DFT results

Si2CGe [No. 160] (-0.75% uniaxial strain along [11-20]) was studied in revPBE, where its density of states within about 0.2 eV of the Fermi energy equals 0.211 states/eV per atom. Mg3Bi [No. 221] was studied in PBEsol, where its V/N equals 23.7 Å3/atom.